{"formula": "F₆NbZn", "sg": "#149", "case": "at p = 20 GPa", "xc": "DFT-PBEsol", "lowest optical phonon at the zone centre (negative if imaginary) [cm⁻¹]": 102.3}
{"formula": "CN₅Ti₂V₄", "sg": "#156", "xc": "DFT-r2SCAN", "density [g/cm³]": 5.849, "mean distance to the nearest neighbour [Å]": 2.073, "lattice constant a [Å]": 2.796, "lattice constant c [Å]": 15.99, "mean distance from the V site to its 6 nearest neighbours [Å]": 2.071}
{"formula": "BaCaO₆RaSe", "sg": "#216", "xc": "DFT-PBEsol", "lowest optical phonon at the zone centre (negative if imaginary) [cm⁻¹]": 104.8, "mean electronic relative permittivity": 4.266, "long-wavelength refractive index (mean over directions)": 2.066, "birefringence (extraordinary less ordinary index)": 0.000}
{"formula": "CaGa₂O₇P₂", "sg": "#155", "case": "using the CaGa₂As₂O₇ cell parameters", "xc": "evGW0@r2SCAN", "calculated smallest direct gap [eV]": 6.011}
{"formula": "Cd₂PbRb₂Te₄", "sg": "#12", "xc": "DFT-PBEsol", "formation energy [eV/atom]": -0.64}
{"formula": "HfTiTe4", "sg": "P2/m", "case": "at 1.5 GPa", "xc": "BEEF-vdW", "density of states within about 0.2 eV of the Fermi level [states/eV per atom]": 0.392}
{"formula": "AlC₂O₆Rb", "sg": "#148", "xc": "DFT-PBEsol", "remark": "without LO-TO splitting", "highest zone-center phonon frequency [cm-1]": 1439}
{"formula": "Mg₄S₇SeZn₄", "sg": "#156", "xc": "r2SCAN+SOC", "volume [Å³/atom]": 21.5}
{"formula": "S₂SeZn₃", "sg": "#115", "xc": "DFT-PBEsol", "lowest optical phonon at the zone centre (negative if imaginary) [cm⁻¹]": 53.13, "mean lattice thermal conductivity at 300 K [W/(m K)]": 15.48, "lattice thermal conductivity across the c axis at 300 K [W/(m K)]": 16.45, "lattice thermal conductivity along the c axis at 300 K [W/(m K)]": 13.55, "mean lattice thermal conductivity at 300 K with a single isotope of each element [W/(m K)]": 16.22}
{"formula": "CaNRu", "sg": "#131", "xc": "PBEsol+DMFT", "largest lasting moment of a d shell in the paramagnet [μB]": 0.206, "largest instantaneous moment of a d shell [μB]": 1.534, "mass enhancement of the quasiparticles": 1.255}
{"formula": "AlCa₄Zn", "sg": "#123", "xc": "DFT-PBEsol", "lowest optical phonon at the zone centre (negative if imaginary) [cm⁻¹]": 59.12}
{"formula": "PdPbF6", "sg": "R-3", "case": "-1% biaxial strain in the (0001) plane", "xc": "HSE12s+SOC", "remark": "doubtful: it relaxed to a cell whose proportions differ from the given one's by over 8%; without LO-TO splitting", "highest zone-center phonon frequency [cm-1]": 595}
{"formula": "La6IrO12", "sg": "R-3", "case": "+2.4% uniaxial strain along [0001]", "xc": "MACE-MPA-0+D3(BJ) (machine-learned potential)", "volume [Å³/atom]": 16.1}
{"formula": "Co₂Pb₃Sn", "sg": "#42", "xc": "DFT-HSE06", "density of states within about 0.4 eV of the Fermi level [states/eV per atom]": 0.441, "highest zone-centre vibration of the computed cell [cm⁻¹]": 167.0}
{"formula": "Ca₂O₃Sr", "sg": "#164", "case": "at p = 4 GPa", "xc": "DFT-r2SCAN", "lowest optical phonon at the zone centre (negative if imaginary) [cm⁻¹]": 129.5, "mean lattice thermal conductivity at 300 K [W/(m K)]": 13.27, "lattice thermal conductivity across the c axis at 300 K [W/(m K)]": 14.34, "lattice thermal conductivity along the c axis at 300 K [W/(m K)]": 11.12, "mean lattice thermal conductivity at 300 K with a single isotope of each element [W/(m K)]": 13.46}
{"formula": "InNSc₂Y", "sg": "#123", "xc": "DFT-r2SCAN", "density of states within about 0.2 eV of the Fermi level [states/eV per atom]": 0.473}